DFT results

At the r2SCAN meta-GGA level, a neutral Se antisite on the Te site in Cd4S2SeTe (Pm, no. 6) (32-atom cell, from the pure elements) shows a ΔEf of -0.56 eV.
At the MACE-MPA-0 (machine-learned potential) level, a neutral missing Y atom in Y2Ru3Co (R-3m, no. 166) (24-atom cell, from the pure elements) shows a ΔEf of 3.25 eV.
According to r2SCAN+D3(BJ), neutral interstitial Li in Hf2S2SeTe (P3m1, no. 156) (24-atom cell, from the pure elements) has a ΔEf of -1.40 eV.
According to DFT (PBE), a neutral As antisite on the Al site (site 3 of 3) in In2Al3As5 (Cm, no. 8) (30-atom cell, from the pure elements) (remark: doubtful: it includes the strain energy of another functional's geometry) has a ΔEf of 2.15 eV.
At the optB88-vdW level, a neutral Mg-on-Ca antisite in CaMgSi (Pnma) (24-atom cell, from the pure elements) (remark: doubtful: it includes the strain energy of another functional's geometry) shows a ΔEf of 1.19 eV.
According to WC, a neutral Ge vacancy (9-fold site) in Ta5Ge3 (Fmmm) (32-atom cell, Ta-rich) (remark: doubtful: it includes the strain energy of another functional's geometry) has a ΔEf of 1.18 eV.
At the DFT (PBEsol) level, a neutral missing As atom (site 2 of 4) in In3Al2As4Sb (Cm, no. 8) (30-atom cell, from the pure elements) shows a ΔEf of 2.20 eV.
At the DFT (PBEsol) level, a neutral O vacancy (next to 2 Ta) in K2TaNbO6 (P4/mmm) (40-atom cell, from the pure elements) (remark: doubtful) shows a ΔEf of 5.70 eV.